{"compound": "freestanding monolayer 2H-WSe2 with CO at the Se site", "method": "HSE06 hybrid DFT", "remark": "such values missed their lab check", "ε(0/+) − E_v [eV]": -0.20, "E_c − ε(0/+) [eV]": 2.28, "vacuum-referenced (+1/0) charge transition level [eV]": -5.67, "ε(-/0) − E_v [eV]": 1.22, "E_c − ε(-/0) [eV]": 0.86, "vacuum-referenced (0/-1) charge transition level [eV]": -4.26}
{"compound": "rutile magnesium fluoride", "space_group": "P42/mnm", "system": "fluorine-site arsenic", "method": "DD-RSH-CAM", "remark": "the host's gap may be too wide", "ε(-/0) − E_v [eV]": 10.36, "E_c − ε(-/0) [eV]": 3.84, "ε(2-/-) − E_v [eV]": 11.23, "E_c − ε(2-/-) [eV]": 2.97}